Calculated properties

formula & space group & case & method & energy relative to the unstrained cell [meV/atom] & mean in-plane stress, positive in tension [GPa] \\
\hline
trigonal YLuAl2O6 (yttrium lutetium aluminum oxide) & No. 164 & (0001) in-plane biaxial strain of -3.6% & GGA-PBEsol & 26.22 & -10.71 \\
MgZn$_{5}$O$_{6}$ & Cm & under biaxial strain of -3.6% in the (001) plane & SevenNet-0 (machine-learned potential) & 22.10 & -8.154 \\